HSE06 ΔSCF run on amorphous HfO2 on an amorphous InGa3Zn2O8 substrate, added Sn atom (bonded to 6 O at 1.92 to 2.28 Å; 2.3 Å into the amorphous InGa3Zn2O8 from the interface) at Sn on Ga's site with added H (charge +2; 2.3 Å into the amorphous InGa3Zn2O8 from the interface) in a stack (remark: atoms' shifts narrowly missed their lab check; one small model of the interface; includes a wider rearrangement of the stack; atoms move off their sites) finished: core-level Sn 3d5/2 binding energy (from the valence band maximum of amorphous InGa3Zn2O8, calibrated to one measured line) = 484.29 eV
harmonic transition-state theory on optB88-vdW//rev-vdW-DF2 run on reaction Hf(HN(CH3)2)(N(CH3)2)3N* → Hf(N(CH3)2)3N* + HN(CH3)2* on Hf/N-terminated HfN(100) (remark: the same calculation in rev-vdW-DF2 missed its lab check on barriers; only an estimate, as no saddle converged) finished: log10 of the forward rate constant in s⁻¹ (200 °C) = 5.4, log10 of the forward rate constant in s⁻¹ (300 °C) = 7.1, log10 of the forward rate constant in s⁻¹ (400 °C) = 8.3, log10 of the backward rate constant in s⁻¹ (300 °C, per site at unit coverages) = 2.6
rev-vdW-DF2 run on bilayer of BiTeCl (Te-Bi-Cl from the bottom) on BiTeCl (Cl-Bi-Te from the bottom) in AcB CbA stacking, stacking written from the bottom layer up, anion sites capitalized (remark: not checked against measurements; sensitive to the choice of valence shells) finished: interlayer spacing between the facing atomic planes = 3.269 Å
hybrid DFT (HSE06) run on SiO2 on the basal planes of 4H-SiC, C atom (bonded to 1 H at 1.09 Å and 3 Si at 1.85 to 1.86 Å; bonded to the added H; 3.9 Å into the 4H-SiC from the interface at the Si face (0001) of 4H-SiC) at a Si vacancy with added 2 H (charge -1; spin moment 1 μB; 3.4 Å into the 4H-SiC from the interface at the Si face (0001) of 4H-SiC) in a stack (remark: one small model of the interface) finished: intrinsic-atomic-orbital (IAO) charge of C (ground state) = -1.00 e